First-principles data

* Ni3Ge2 (nickel germanide) in R-3m, (0001)-oriented surface, 12.2 Å thick film: vdW-DF-cx work function Φ 4.8 eV
* LiRaAgAs2 (lithium radium silver arsenide) in I-4m2: HSE06 hybrid DFT (remark: doubtful: it includes the strain energy of another functional's geometry) ΔEf -0.7 eV atom⁻¹